Computed values

## ordered Ba0.75Sr0.25FI, isolated sheet
MACE-MPA-0 (machine-learned potential) results
remark: doubtful: the cell and its end members may not have kept one structure
mixing enthalpy ΔH_mix with respect to SrFI and BaFI in the same 2D structure: 6.844 meV per atom